At the HSE06 hybrid DFT level, a two-dimensional (2D) nanosheet of tin platinum oxide SnPtO4 shows a unit-cell edge length a of 3.142 Å, a cell length b of 5.428 Å and a thickness t measured between outermost atomic centres of 1.935 Å.
At the GGA-PBEsol level, substitutional magnesium on the zinc site (Mg_Zn) (8-fold site) in intermetallic Au5AgZn4 (P4/mmm) (1/16 substitution) shows a DOS within ~0.4 eV of E_F of 0.246 states/eV per atom.
According to SOGGA, a neutral Pt vacancy (site 2 of 4) in Ca2Pt7CuP3 (I-4m2) (26-atom cell, from the pure elements) (remark: doubtful: it includes the strain energy of another functional's geometry) has a defect formation enthalpy ΔH_f of 1.82 eV.
At the HISS level, intermetallic NbIr8 (I4/mmm) shows a theoretical VBM–CBM gap of 0.00 eV.
According to GGA-PBEsol, the (110) surface of Ag2PdSnF8 (P-1) (3.7 Å film) has a theoretical E_g (direct) of 1.024 eV.
According to HSE06 hybrid DFT, a neutral Pt-on-Ti antisite (site 2 of 2) in Ti2Pt2Se7Te (Pm) (24-atom cell) has a DOS within ~0.4 eV of E_F of 0.141 states/eV per atom.
According to DFT-LDA, a neutral cadmium-site vacancy (V_Cd) (site 2 of 5) in Cd7HgS7Se (Cm) (32 atoms/cell) (remark: doubtful) has a cell spin magnetic moment of 0.252 Bohr magnetons and a largest single-site spin moment (m_max) of 0.080 Bohr magnetons.
According to PBEsol+DMFT, a neutral manganese-site vacancy (V_Mn) (6-fold site) in niobium manganese oxide Nb6Mn3O11 (P-3m1) (40 atoms/cell) (remark: not the ground state) has a largest paramagnetic-state d-shell local moment at long times of 4.817 Bohr magnetons and a largest instantaneous d-shell magnetic moment of 4.836 Bohr magnetons.
According to MS1, a neutral Pd vacancy (site 1 of 3) in Zr3Pd5 (P4/mmm) (32-atom cell, Zr-rich) (remark: doubtful: it includes the strain energy of another functional's geometry) has a defect formation enthalpy ΔH_f of 1.31 eV.
At the r2SCAN meta-GGA level, intermetallic Co7Ga3 (C2/m) shows a DOS within ~0.2 eV of E_F of 0.492 states/eV per atom, a spin polarization near the Fermi level of -34.37 % and a largest single-site spin moment (m_max) of 2.189 Bohr magnetons.
According to BLYP, substitutional gold on the silicon site (Au_Si) in pyrite-type SiN2 (1/8 substitution) (remark: doubtful: it includes the strain energy of another functional's geometry) has a substitution energy of 7.77 eV.
According to GGA-PBEsol, the (11-20) surface of intermetallic Co6Pd (R-3m) (3.8 Å thick film) has a specific surface energy of 2.59 J/m².